{"compound": "SiO2 on the basal planes of 4H-SiC", "system": "Si vacancy (charge -3; spin moment 1 μB; 6.4 Å into the 4H-SiC from the interface at the C face (000-1) of 4H-SiC; nearest its centre are C at 2.1 Å, C at 2.1 Å and C at 2.1 Å) in a stack", "method": "PBEsol on HSE06 geometries", "remark": "atoms' shifts narrowly missed their lab check; one small model of the interface", "defect-induced C 1s core-level binding energy shift (initial-state approximation, mean of 3 atoms at 2.1 Å from the defect centre, lower-valued of 2 groups there) [eV]": -2.43, "defect-induced C 1s XPS binding energy shift in the initial-state approximation for the one atom of the higher-valued of 2 types located 2.1 Å from the center of the defect [eV]": -1.32, "initial-state Si 2p binding-energy shift caused by the defect (mean over 2 atoms 3.0 Å from the defect's centre, the 4th highest in value of 4 sorts there) [eV]": -1.50, "initial-state Si 2p CLS due to the defect, average of 6 atoms at r = 3.0 Å from the defect center, the 3rd highest of 4 sets at that distance [eV]": -1.42, "initial-state Si 2p core-level shift (CLS) in binding energy due to the defect for a single atom at 3.0 Å from its centre (2nd highest in value of 4 inequivalent sites there) [eV]": -1.38, "initial-state ΔBE(Si 2p) due to the defect (single atom, highest ΔBE of 4 site types 3.0 Å from defect center) [eV]": -1.29}